Within PBEsol, Cs2Pt3S2Se2(110) (Fmm2) (8.4 Å thick film) is found to have a surface energy γ of 0.8 J m-2.